DFT results

formula  system  theory  remark  shift of the onset of the O K-edge absorption (relative to the same atom without the defect) [eV]  shift of the centroid of the O K-edge absorption (relative to the same atom without the defect) [eV]
amorphous form of InGaZnO4  O atom (of a hydroxyl; neighbours Ga at 2.09 Å (which has 5 O), In at 2.11 Å (5 O), Zn at 2.23 Å (5 O); H at 0.991 Å; 0.99 Å from the defect) at interstitial H (charge +1; as a hydroxyl; nearest metals In at 2.5 Å, Ga at 2.6 Å, Ga at 2.7 Å, Zn at 2.7 Å and In at 3.0 Å)  LAK with a full core hole on r2SCAN geometries  such values missed their lab check; a learned potential made the glass  2.01  0.85